DFT results

Q: What does r²SCAN+rVV10 give for monoclinic Mn3Ni2IrSi6 in C2/m?
A: The volume is 11.0 Å³/atom.